Calculated properties

Formula & Space group & System & Method & Defect formation energy [eV] \\
\hline
Ta2Nb3Ru5 & P2/m & neutral Ta vacancy, 30-atom cell, from the pure elements & r²SCAN & 3.38 \\